crystal	space group	method	net magnetic moment excluding Pr 4f moments [μB per formula unit]	net magnetisation with the 4f moments on Pr omitted [T]
CePrBr₅	P2₁/m, #11	r2SCAN+rVV10	2	0.11
PrGdV₂O₈	I-4m2, #119	r²SCAN	7	0.48